Pd5ZnP in P4/mmm | DFT-r2SCAN | Drude plasma frequency in the a direction 4.4 eV | plasma energy along the c axis 5.1 eV